Q: What does hybrid DFT (HSE06) give for a (110) film of HfPd2In (about 10 Å thick)?
A: The WF is 4.24 eV.

Task: estimate the DFT (r2SCAN) result for a (100)-oriented TaNbPd surface (space group P4/nmm) (4.9 Å thick film).
Answer: avg. NN distance r_NN 2.685 Å, film thickness t from the outermost nuclear positions 3.292 Å and min. internuclear distance 2.656 Å

Q: What does DFT-PBEsol give for the neutral O vacancy (V_O) (site 4 of 6) in WTi₃O₈ (space group Pmm2) (periodic cell with 24 atoms)?
A: The net spin magnetisation per cell is 0.000 μ_B and the largest local spin magnetic moment μ_spin is 0.000 μ_B.

Task: estimate the hybrid DFT (HSE06) result for the (11-20) surface of CsScS2 (space group R3m) (9.6 Å film).
Answer: calculated E_g 2.85 eV

Task: estimate the DFT-PBEsol result for Ta₅Mn₄Fe (space group P4/mmm).
Answer: magnetization M 0.05 Bohr magnetons per atom

Q: What does vdW-DF-cx+SOC give for a (100)-oriented CaCo₂Sn₂ surface (space group I4/mmm) (6.3 Å thick film) (remark: doubtful: it includes the strain energy of another functional's geometry)?
A: The surface energy γ is 1.47 J/m^2.

Q: What does OFR2 give for TiRhCoZn (space group F4̄3m)?
A: The DOS within ~0.2 eV of E_F is 0.187 states/eV per atom and the Fermi-surface average of v_F is 3.697 10⁵ m/s.

Task: estimate the DFT-PBEsol result for a (010)-oriented Mg₆InBi₅ surface (space group P1̄) (19.6 Å thick film).
Answer: avg. NN distance r_NN 2.989 Å, film thickness t from the outermost nuclear positions 18.02 Å and min. internuclear distance 2.931 Å

Q: What does hybrid DFT (HSE06) give for the neutral Y vacancy (V_Y) in YLu₂TaO₇ (space group Cmcm) (periodic cell with 44 atoms)?
A: The calculated widest gap in the density of states around E_F is 3.565 eV, the calculated electronic gap between occupied and empty levels is 0.000 eV, the net spin magnetisation per cell is 3 μ_B and the largest local spin magnetic moment μ_spin is 0.774 μ_B.

Q: What does DFT-PBEsol give for neutral antisite Cr on the Pd sublattice (Cr_Pd) (site 2 of 5) in CrPd₁₄Ga (space group P4/mmm) (periodic cell with 32 atoms)?
A: The DOS within ~0.4 eV of E_F is 1.225 states/eV per atom, the spin polarisation near the Fermi level is 21.59 % and the largest local spin magnetic moment μ_spin is 2.933 μ_B.

Task: estimate the optB88-vdW result for Lu substituting for Sc (site 1 of 3) in Sc5SiS5 (space group C2/m) (1 in 20) (remark: doubtful: it includes the strain energy of another functional's geometry).
Answer: energy of substitution 0.03 eV

Q: What does hybrid DFT (HSE06) give for substitutional Li on the vanadium site (Li_V) in D022 vanadium trialuminide (space group I4/mmm) (substitution level 1/9) (remark: doubtful: it includes the strain energy of another functional's geometry)?
A: The energy of substitution is 1.84 eV.

Q: What does DFT (r2SCAN) give for InGa₂BP₄ (space group Pm)?
A: The transverse wave speed c_T in a polycrystalline solid is 3.736 km s⁻¹ and the θ_D from the mean sound velocity is 461.7 K.

Q: What does DFT-PBEsol give for Mn substituting for Sb in Y8Sb3Te4S (space group R-3m) (1 in 6)?
A: The DOS within ~0.4 eV of E_F is 0.538 states/eV per atom.

Q: What does HISS give for a sheet of LaPtI (space group P-3m1) (2 layers)?
A: The calculated E_g is 1.49 eV.

Q: What does HISS give for a (110)-oriented NbMo₂ surface (space group I4/mmm) (11.2 Å thick film) (remark: doubtful: it includes the strain energy of another functional's geometry)?
A: The surface energy γ is 3.29 J/m^2.

Task: estimate the DFT-PBEsol result for substitutional Pb on the Li site (Pb_Li) in hexagonal lithium manganese borate (substitution level 1/6) (remark: not the ground state).
Answer: energy of substitution 4.87 eV

Q: What does DFT-PBEsol give for a (101̄1)-oriented Ni₂AuIn₄ surface (space group R3̄m) (10.7 Å thick film)?
A: The WF is 4.05 eV.

Q: What does DFT (LDA) give for a (110)-oriented Fe₂Ir surface (space group C2/m) (7.9 Å thick film) (remark: doubtful: it includes the strain energy of another functional's geometry)?
A: The surface energy γ is 3.81 J/m^2.

Q: What does SCAN+rVV10 give for a (110)-oriented Rb₄KF₅ surface (space group I4/m) (12.4 Å thick film) (remark: doubtful: it includes the strain energy of another functional's geometry)?
A: The surface energy γ is 0.37 J/m^2.

Q: What does SevenNet-l3i5 (machine-learned potential) give for CaIn2Ir4Sn4 (space group I-42m)?
A: The ΔE_f is -0.37 eV/atom.

Q: What does DFT (r2SCAN) give for a (100)-oriented HfCoPt₂ surface (space group I4/mmm) (3.9 Å thick film)?
A: The WF is 4.52 eV.

Q: What does DFT (r2SCAN) give for Mg12Zn2In3Ga (space group P-6)?
A: The V/N is 20.9 Å3/atom.

Q: What does r2SCAN+rVV10 give for a (110)-oriented ThNiPb surface (space group F4̄3m) (13.9 Å thick film)?
A: The electron affinity χ is 3.49 eV.

Task: estimate the DFT (LDA) result for a 2D sheet of AsSeCl (space group P2₁/m) (1 ML).
Answer: electron affinity χ 4.78 eV

Q: What does r2SCAN+rVV10 give for MgTaPd₆ (space group P4/mmm)?
A: The DOS within ~0.4 eV of E_F is 0.489 states/eV per atom.

Q: What does DFT (r2SCAN) give for Cs₄SSe (space group R3̄m)?
A: The length of lattice vector a is 5.870 Å and the c lattice constant is 28.78 Å.

Task: estimate the DFT (LDA) result for 1T-PtSe2 (space group P-3m1).
Answer: DOS within ~0.2 eV of E_F 0.274 states/eV per atom and Fermi-surface average of v_F 4.946 10⁵ m/s

Task: estimate the PET-OMAD-S (machine-learned potential) result for Y₂Ru₄BCP₂ (space group C2/m).
Answer: Voigt–Reuss–Hill shear modulus 75.53 GPa, Young's modulus (Voigt–Reuss–Hill average) 200.4 GPa, largest normal-mode wavenumber at the simulation cell's Brillouin-zone center 870.1 cm-1, formation energy referenced to the Cmcm phases of YRu₂CP and YRu₂BP -0.604 meV per atom, Poisson's ratio ν_H in the Hill approximation 0.326 and isotropic aggregate V_P 6.181 km s⁻¹

Q: What does DFT (LDA) give for NbRh (space group P2₁/m)?
A: The DOS within ~0.2 eV of E_F is 0.757 states/eV per atom and the Fermi-surface average of v_F is 4.508 10⁵ m/s.

Task: estimate the DFT (r2SCAN) result for MnNi₅Zn₆ (space group Immm).
Answer: bulk modulus 153 GPa

Task: estimate the DFT (r2SCAN) result for the (100) surface of CdZn3O4 (space group I-42m) (4.7 Å film).
Answer: electron affinity χ 5.82 eV